Simulation summary

α-cristobalite SiO2(101) slab bearing 4.9 single silanols (≡Si-OH) per square nanometer of surface, band of the Si-O stretch of OH bonded to Si (mixed with the motion of the slab's own bonds; bend of OH bonded to Hf and Si; 5 modes per cell) at the reacting site after the step O-H* + Hf(OMe)4 → O-Hf(OMe)3* + MeOH, lateral cell size 1.6 nm² | rev-vdW-DF2 (remark: the product may have lower forms) | mean length of the bonds involved in the stretch: 1.630 Å
hydroxylated monoclinic HfO2(-111), with 2.3 terminal OH and 2.3 bridging OH per nm², band of the Mo-O stretch of O bonded to three Hf and Mo (mixed with the Mo-O stretch of OH bonded to Hf and Mo; Hf-O stretch of O bonded to three Hf and Mo; one mode per cell) at the reacting site after the step O-MoF5* + H2O → O-MoF4(OH)* + HF (earlier: MoF6 binds at O-H and loses F as HF), 1.3 nm² cell | rev-vdW-DF2 (remark: other bonds also changed, which the equation doesn't show; the product may have lower forms) | mean length of the bonds involved in the stretch: 2.056 Å